amorphous InGaZnO4 of low density (5.53 g/cm³), O atom (bonded to 1 In, 1 Ga and 1 Zn at 1.81 to 2.08 Å), defect-free, quenched sample 6
functional: LAK on r2SCAN geometries
remark: such values missed their lab check; a learned potential made the glass
¹⁷O quadrupolar coupling constant C_Q: 3.64 MHz